HCOO adsorbed on the (111) face of rhodium already covered with 1.3 cyclopentadienyl ligands per square nanometer, 1.57 nm² cell by optB88-vdW//rev-vdW-DF2 (remark: the same calculation in rev-vdW-DF2 missed its lab check on clean surfaces) => E_f [H2O(g)/CH4(g)/H2(g) reference] 0.84 eV
antipolar orthorhombic (Pbca) Hf0.5Zr0.5O2 with Al on 6.25% of the cation sites and Ta on 6.25% of the cation sites, clamped to the polar phase's (001) plane at +2% biaxial strain, in its own lowest orientation, one quasi-random Hf14Zr14Al2Ta2O64 cell by r²SCAN (remark: not checked against measurements) => shortest pseudocubic lattice parameter 4.911 Å, bpc (apc ≤ bpc ≤ cpc) 5.110 Å, length of the longest pseudocubic cell edge 5.379 Å
amorphous InGaZnO_x (In/Ga/Zn molar ratio 1/3/6), Zn atom (bonded to 4 O; to 5 O without the defect; 3.15 Å from the defect) at interstitial H (charge -1; as a hydroxyl; nearest metals Zn at 2.4 Å, Ga at 2.4 Å, Ga at 2.6 Å, Ga at 2.8 Å and Zn at 3.1 Å) by LAK on r2SCAN geometries (remark: such values missed their lab check; a learned potential made the glass; metals trap two of the electrons, and in HSE06 such forms are almost never as stable as charge +1) => ⁶⁷Zn quadrupole coupling constant (C_Q) -18.9 MHz
HfH(NH2)Cl* → HfH(NH2)* + Cl* on Hf/N-terminated HfN(100) by harmonic transition-state theory on RPBE//rev-vdW-DF2 => log10 of the forward rate constant in s⁻¹ at 200 °C 5.0, log10 of the forward rate constant in s⁻¹ at 300 °C 6.4, log10 of the forward rate constant in s⁻¹ at 400 °C 7.3, log10(k_rev/s⁻¹) at 300 °C, per site at unit coverages 7.8
gaseous PdF(acac), name: (acetylacetonato)fluoropalladium by binary-encounter-Bethe (BEB) theory on G0W0 levels//ωB97X-D3(BJ) (remark: not checked against measurements) => total electron impact ionisation cross-section at 70 eV 22.3 Å², total electron impact ionisation cross-section at 100 eV 22.4 Å², total electron impact ionisation cross-section at 200 eV 18.8 Å², total electron impact ionisation cross-section at 500 eV 11.6 Å², total electron impact ionisation cross-section at 1000 eV 7.14 Å²
IrAl (Pm-3m), randomly placed interstitial N atoms, 11.8 per 100 lattice sites, begun on the site that a DFT search chose, atoms at rest, averaged over directions by LDA + Kubo-Greenwood on PBEsol geometries (remark: not checked against measurements; spin-orbit coupling, which is left out, would probably raise it; the interstitials may not be on their most stable site; another site could change it twofold or more; many interstitials left their starting site; not fully relaxed) => residual resistivity ρ0 184 uOhm cm, ρ_res/c (c = defect concentration) 16 μΩ cm per % of sites
amorphous InGaZnO_x (In/Ga/Zn molar ratio 1/3/2), O atom (neighbours Ga at 1.87 Å (which has 4 O), In at 2.14 Å (4 O), In at 2.15 Å (5 O); 3.89 Å from the defect) at interstitial H (charge -1; as H on metal; nearest metals In at 1.8 Å, In at 2.3 Å, Ga at 2.4 Å, Ga at 2.7 Å and Ga at 3.1 Å) by r²SCAN (remark: not checked against measurements; a learned potential made the glass; usually not the lowest form at this charge; includes a lasting rearrangement of the glass; without the cell's charged background, about 0.2 eV higher per unit of positive charge; with the core hole its sign may differ) => O 1s BE shift (initial state only) vs. mean O BE of the defect-free film 0.11 eV, change in the atom's initial-state O 1s binding energy on introducing the defect 0.47 eV
pristine (0001) facet of β-phase Si3N4, surface N atom (bonded to 2 Si, and to C of the adsorbate; 0.3 Å below the adsorbate-free surface's top heavy atom) beside intact adsorbed Ru(EtCp)2, coverage 0.67 per nm² by r2SCAN+rVV10 (remark: the surface is metastable, as it has a lower form; partly dissociated, with a bond stretched by over 18%) => interatomic distance between bonded N and Si atoms 1.73 Å, N–C(ads) bond length 1.47 Å
moly disilicide, [1-10] step on the (110) surface, C11b structure, unreconstructed, one layer high, from the vicinal (3 3 -2) surface with terraces 11.7 Å wide, lowest-energy edge termination in PBEsol at midway chemical potentials, whose least coordinated atom is Si with 5 neighbours, with 1 more Si atom per period than the crystal and its terraces would have by r2SCAN+rVV10 on rescaled PBEsol geometries (remark: this method missed its lab check) => step-edge formation energy per repeat (Δμ at the centre of the window between the elemental limits) 272 meV, step line energy at the midpoint of the chemical potential range bounded by the pure elements 60.2 meV/Å, step formation energy per period in the Mo-rich limit (μ_Mo of pure Mo) 639 meV, step formation energy per period in the Si-rich limit (μ_Si of pure Si) -95 meV
molybdenum (Im-3m, No. 229), F-S pair, with F off-centre on a vacant Mo site and S on the Mo site,, 108-site supercell, 2.60 Å apart, on lattice sites 3.15 Å apart, sharing no host neighbours, F beside 4 Mo by r²SCAN (remark: this method missed its lab check on indium's pairs in Cu and Ag; may include binding to the vacancy beside F) => E_bind (> 0 attractive, < 0 repulsive) 0.938 eV
aluminium nitride, magnesium–oxygen complex (MgAl–ON), charge +1, spin 1/2, about Cs symmetry, nucleus: N with 3 Al at 1.91 Å and 1 Mg at 2.21 Å, with the most spin by PBEsol on HSE06 geometries => ¹⁴N isotropic hyperfine coupling constant 7.16 MHz, ¹⁴N dipolar HFCC A_dip (A∥ = A_iso + 2A_dip) 15.8 MHz, ¹⁴N quadrupole coupling constant e²qQ/h 2.55 MHz, spin density integrated over the atom's Voronoi cell 0.342 electrons
wurtzite-type AlN(0001) capacitor with O-terminated IrO2(101) electrodes at zero bias, 8 cation planes thick, rutile IrO2 strained to fit the film, single domain, polarized from bottom to top, with one N vacancy in the outermost layer at the top interface, one per 50 Å², neutral cell, planes counted from the interface that the polarization points away from by r2SCAN+rVV10 (remark: not checked against measurements; an electrode reconstructed) => out-of-plane polar cation–anion displacement δz in cation plane 1 0.99 Å, out-of-plane polar cation–anion displacement δz in cation plane 2 0.58 Å, out-of-plane polar cation–anion displacement δz in cation plane 3 0.58 Å, out-of-plane polar cation–anion displacement δz in cation plane 4 0.58 Å, out-of-plane polar cation–anion displacement δz in cation plane 5 0.58 Å, out-of-plane polar cation–anion displacement δz in cation plane 6 0.58 Å
aqueous cleavage of the Si-O bond of Si(OCH3)2(CH=CH2)-OCH3 by acid hydrolysis with H3O⁺, 3 further explicit waters, etchant at 1 mol/L, an alternative to the lowest path found, associative path by ωB97M-V/SMD//B3LYP-D4 (remark: this method missed its lab check; probably too high, as the hydronium must stay beside the bond) => Δ‡G at 25 °C (greatest increase from the reactants or any preceding local minimum) 77.2 kJ mol⁻¹
HfZrO4 (Pc), Si on Hf's site, net spin 0 μB at charge 0 and 1 μB at charge -1, in a metastable form at charge -1 by DD-r2SCAN (remark: it has rearranged away from the named sites; such values missed their lab check) => vertical defect-to-conduction-band transition energy, initial charge -1 1.79 eV
nickel monoaluminide (Pm-3m, No. 221), rearranged defect originating from H_Al by r²SCAN (remark: a host atom left its site as it relaxed; another form has nearly the same energy) => ΔV_rel, 216-site supercell -3.5 Å³, d_min(defect–Ni) 1.60 Å, off-site displacement of H from its initial lattice site 1.42 Å, Bader charge on the H point-defect atom -0.43 e
corundum (aluminum(III) oxide), yttrium–vacancy complex (YAl–VO), charge +1, spin 1/2, about C1 symmetry, nucleus: Al with 5 O at 1.75 to 1.97 Å, 3.83 Å from the atom with the most spin by DD-PBE0 on HSE06 geometries => ²⁷Al quadrupolar coupling constant 5.98 MHz, spin density integrated over the atom's Voronoi cell 0.082 electrons
fluorinated monoclinic HfO2(-111), with 18.3 F per nm², C atom (bonded to 3 H and C; C-C 1.50 Å) of intact adsorbed Si(OEt)4, coverage 0.76 per nm² by HSE06 ΔSCF on r2SCAN+rVV10 geometries (remark: not checked against measurements; the surface is metastable, as it has a lower form; a bond of the surface opens) => C 1s binding energy shift vs. C bonded to 3 H and C in gas-phase TEOS 0.67 eV
tetragonal strontium titanium trioxide (I4/mcm, No. 140), tungsten substitutional on titanium (WTi), charge +1, spin 1/2, about C1 symmetry, nucleus: O with 1 Ti at 1.95 Å, 1 W at 1.97 Å and 2 Sr at 2.74 to 2.76 Å, 1.97 Å from the atom with the most spin by r2SCAN on HSE06 geometries (remark: some of the distortion may be the host's own; in a test radical the isotropic part was over 25% off the all-electron value) => ¹⁷O hyperfine coupling (Axx + Ayy + Azz)/3 1.93 MHz, ¹⁷O dipolar hyperfine coupling T (A∥ = a_iso + 2T) -0.72 MHz
Ga-Zn-O in the amorphous phase (Ga:Zn at. ratio 1:5), O atom (bonded to 3 Zn; to 4 Zn without the defect; 1.65 Å from the defect) at interstitial H (charge +1; as a hydroxyl; nearest metals Zn at 2.4 Å, Zn at 2.5 Å, Zn at 2.5 Å, Zn at 2.6 Å and Zn at 2.6 Å) by LAK on r2SCAN geometries (remark: such values missed their lab check; a learned potential made the glass) => nuclear quadrupole coupling constant C_Q of ¹⁷O 3.41 MHz
diamond cubic Si (Fd-3m), In on Si's site next to S on Si's site, charge 0, spin 1/2, about C3v symmetry, nucleus: Si with 4 Si at 2.36 to 2.37 Å, 5.87 Å from the atom with the most spin, mean of 6 alike by DD-PBE0 on HSE06 geometries (remark: probably depends on the cell's size) => spin density integrated over the atom's Voronoi cell 0.009 electrons
In-Zn-O in the amorphous phase (In:Zn at. ratio 1:3), O atom (bonded to 1 In and 4 Zn; to 1 In and 3 Zn without the defect; 3.74 Å from the defect) at an O vacancy holding one H (charge -1; as H on metal; the missing O was bonded to 1 In and 3 Zn; nearest metals Zn at 1.9 Å, Zn at 2.1 Å, Zn at 2.1 Å, In at 2.2 Å and Zn at 3.1 Å) by LAK on r2SCAN geometries (remark: such values missed their lab check; a learned potential made the glass; it may ionize in a larger cell; metals trap two of the electrons, and in HSE06 such forms are almost never as stable as charge +1; the sign means little, as η is near 1) => nuclear quadrupole coupling constant C_Q of ¹⁷O -1.39 MHz
polar o-phase (Pca21) HfO2 (100) film with 6 layers of metal ions and vacuum on both sides, polar axis c, 1×2 cell, bare, doped with 1 Si for Hf per 51 Å² cell, dopants in the middle layers by r2SCAN+rVV10 (remark: not checked against measurements; includes the doped film's leaving its phase) => Si incorporation energy with uptake of α-cristobalite SiO2 and release of monoclinic HfO2 0.226 eV per Si
amorphous In-Ga-Zn oxide (In:Ga:Zn = 10:1:1), In atom (bonded to 5 O; to 6 O without the defect; 3.40 Å from the defect) at interstitial H (charge -1; as H on metal; nearest metals In at 1.8 Å, In at 2.6 Å, In at 2.9 Å, In at 3.0 Å and In at 3.1 Å) by r²SCAN (remark: such values missed their lab check, which had only other elements; a learned potential made the glass; the structure isn't a minimum in HSE06; usually not the lowest form at this charge) => quadrupole coupling constant C_Q of ¹¹⁵In -198 MHz, electric field gradient asymmetry parameter 0.88
reaction PtO(Cp)* → PtO* + (Cp)* on Pt(111) by rev-vdW-DF2 (remark: this method missed its lab check; an adsorbate's ring lies on the surface, and has nearly left its metal) => forward activation barrier from the adsorbed reactant 0.68 eV
amorphous InGaZnO_x (In/Ga/Zn molar ratio 1/1/4), O atom (bonded to 2 Ga and 1 Zn; 2.88 Å from the defect) at an O vacancy (charge 0; the missing O was bonded to 1 Ga and 2 Zn; nearest metals Ga at 1.5 Å, Zn at 1.7 Å, Zn at 2.2 Å, Zn at 3.1 Å and Zn at 3.2 Å) by r²SCAN (remark: not checked against measurements; a learned potential made the glass; with the core hole its sign may differ) => O 1s BE shift (initial state only) vs. mean O BE of the defect-free film 0.04 eV, change in the atom's initial-state O 1s binding energy on introducing the defect -0.23 eV
O_i in a-In-Ga-Zn-O (In:Ga:Zn = 1:4:1), mean over sites by HSE06 + transition-state theory with r2SCAN prefactors (remark: a learned potential made the glass; not checked against measurements; it may sooner change its charge at most sites; a lower hop is often missed) => log10 Γ for the lowest-barrier hop of the O–O bond onto a different pair of O, Γ in s⁻¹, q = 0, 100 °C -5.8, log10 Γ for the lowest-barrier hop of the O–O bond onto a different pair of O, Γ in s⁻¹, q = 0, 250 °C -0.4, log10 Γ for the lowest-barrier hop of the O–O bond onto a different pair of O, Γ in s⁻¹, q = 0, 400 °C 2.6
freestanding (110)-oriented cubic fluorite CeO2 (Fm-3m) film 8 cation layers thick, with 2 H2O taken up on each face per 42 Å² cell by LDA on r2SCAN+rVV10 geometries (remark: not checked against measurements; sensitive to the arrangement of H) => absolute difference in E_vac between the top and bottom surfaces 0.02 eV
ZrSiO4 with an amorphous structure, one Ne atom, at one cell's bottleneck, in a ring of 2 Zr, 3 Si and 5 O atoms, centred 1.86 Å from the nearest atom of the undisturbed glass, closest contact Ne to O 2.29 Å, at the transition state by r2SCAN+rVV10 (remark: a learned potential made the glass) => neon partial charge from Bader analysis -0.04 e, maximum displacement magnitude among the glass matrix atoms 0.48 Å, glass deformation energy E_def 0.49 eV
Si4O5N2 with an amorphous structure, reaction Si-N + H2 → Si-H + H-N of one molecule with one Si-N bond, at one 1.8 Å bond picked for a low transition state, with the attacked Si bonded to 3 N and 1 O, and the leaving N to 3 Si at angles of 88° and 129° to the bond by transition-state theory on r2SCAN+rVV10 (remark: not checked against measurements; a learned potential made the glass; no tunnelling or back reaction) => log10 of the frequency factor in s⁻¹ at 900 °C, zero-point term included 9.6
adsorbate-free W2N(001) (tetragonal, β-Mo2N prototype), ordered monolayer of the amine C4H11N (R-NH2 → RNH2*, R = butyl) by r2SCAN+rVV10 on rev-vdW-DF2 geometries (remark: not checked against measurements; the uncoated surface has a lower, rebuilt form; a small difference, which magnifies errors) => ΔE_rxn per additional molecule for a coverage change from 3.64 to 5.46 nm⁻² (exothermic if negative) -1.5 eV
(100)-oriented t-ZrO2 (P42/nmc) between two rhodium (110) electrodes shorted together, 8 cation planes thick, clamped to the polar phase's lattice, pseudocubic indices, fourfold axis in the plane along the polar phase's long axis, fcc Rh strained to fit the film, abrupt single-domain model by r2SCAN+rVV10 (remark: not checked against measurements) => minor principal strain imposed on the electrode to fit the film (positive in tension) -1.8 %, maximum in-plane principal strain applied to the electrode to match the film (positive for tension) 0.0 %
Zn2SiO4 with an amorphous structure, reaction Si-O + CH3OH → Si-OCH3 + H-O of one molecule with one Si-O bond, at one 1.65 Å bond picked as typical, with the attacked Si bonded to 4 O, and the leaving O to 1 Si and 2 Zn at angles of 90° and 161° to the bond by rev-vdW-DF2 on r2SCAN+rVV10 geometries (remark: the same calculation in r2SCAN+rVV10 missed its lab check on reaction energies; a learned potential made the glass; other bonds change too; the search is unsure in glasses with a metal; the attacked bond doesn't fully break; includes a lasting rearrangement of the glass) => ΔE_rxn (vs. free molecule + empty glass, negative = favourable) 2.30 eV